1. CoPd2Si6 (space group P-3m1): PET-OMat-S (machine-learned potential) energy of formation -0.30 eV/atom
2. Nb3WS4Se4, two-dimensional (2D) nanosheet, +1% in-plane uniaxial strain perpendicular to the shortest lattice vector: GFN1-xTB (tight binding) density of states within about 0.2 eV of the Fermi level 0.848 states/eV per atom, energy relative to the unstrained cell 0.584 meV/atom, uniaxial stress, positive in tension 0.525 N/m
3. WMo2 (space group Fmmm), under biaxial strain of +2% in the (100) plane: rev-vdW-DF2 volume 16.2 Å³/atom
4. NiCuAl2 (space group P4/mmm), -4.5% biaxial (110) strain at constant perpendicular cell length: r²SCAN density of states within about 0.2 eV of the Fermi level 0.213 states/eV per atom, mean Fermi velocity 9.536 10⁵ m/s
5. Cr3BTeO9 (space group P63): PBE+U volume 10.3 Å³/atom
6. W4S7Te (space group Cm), uniaxially strained by -1.6% along [100]: PBE+D3(BJ) mean electron mass 0.54 m_e
7. Ta3Mo (space group P4/mmm), under biaxial strain of -1.5% in the (001) plane: EAM (force field) volume 17.1 Å³/atom
8. InAl5As6 (space group P3m1), +2.4% shear strain between [1-100] and [11-20]: GGA-PBEsol mean electron mass 0.33 m_e
9. Sn3SiGe4 (space group R3), -1% biaxial strain in the (0001) plane: r²SCAN lattice constant a 10.19 Å, lattice constant c 6.485 Å, density 5.769 g/cm³, mean distance to the nearest neighbour 2.520 Å, shortest distance from Si to its first shell of neighbours 2.381 Å, longest distance from Si to its first shell of neighbours 2.563 Å
10. TiSn3S7Se (space group P3m1), -2.4% uniaxial strain along [1-100], other dimensions held: PBE+D3(BJ) calculated band gap 0.00 eV
11. ZrTaC2 (space group P4/mmm): GGA-PBE density 10.25 g/cm³, mean distance to the nearest neighbour 2.284 Å, lattice constant a 3.241 Å, lattice constant c 4.569 Å, mean distance from the Zr site to its 6 nearest neighbours 2.289 Å
12. CaIn (space group Pm-3m), uniaxially strained by +1% along [111]: r²SCAN density of states within about 0.2 eV of the Fermi level 0.446 states/eV per atom, mean Fermi velocity 9.594 10⁵ m/s, energy relative to the unstrained cell 0.664 meV/atom, uniaxial stress, positive in tension 0.813 GPa
13. Ba2ZrTiO6 (space group Pmm2): HSE calculated smallest direct gap 4.274 eV
14. Ga5AlP2As4 (space group R3), 4 GPa: GGA-PBE hole mass (harmonic mean over directions) 0.193 m_e
15. BaSnSbCl (space group Amm2), on the lattice of PbSnSbCl: LDA calculated band gap 0.00 eV
16. AgInPb2 (space group P-6m2): LDA lowest optical phonon at the zone centre (negative if imaginary) 34.30 cm⁻¹
17. Cd3ZnBr8, two-dimensional (2D) nanosheet, at the lattice parameters of Cd3ZnCl8: AM05 hole mass (harmonic mean over directions) 0.727 m_e
18. Sr2NbTiO6 (space group P4/mmm), shear strain of +2.25% between the [110] and [001] directions: GGA-PBE mean distance to the nearest neighbour 2.144 Å, shortest distance from Sr to its first shell of neighbours 2.726 Å, longest distance from Sr to its first shell of neighbours 2.951 Å
19. potassium chloride (space group Fm-3m), at the lattice parameters of RbCl: LDA static permittivity 6.7; vs observed: unstrained KCl (NaCl structure, Fm-3m): static permittivity = 4.8 (294 K, at 1 MHz)
20. Hf2ZrCN2 (space group Imm2): PET-OMat-S (machine-learned potential) bulk modulus 238 GPa
21. ZrWN2 (space group P-3m1): GGA-PBEsol density of states within about 0.2 eV of the Fermi level 0.283 states/eV per atom, mean Fermi velocity 3.963 10⁵ m/s
22. MgMnNi2Cu2 (space group Cmc21): GGA-PBE energy of formation -0.05 eV/atom
23. Al4Sb3As (space group P3m1): GGA-PBEsol (remark: doubtful: it includes the strain energy of another functional's geometry) energy of formation -0.13 eV/atom
24. InBiSTe2, two-dimensional (2D) nanosheet: revTPSS (remark: doubtful) electron affinity 5.36 eV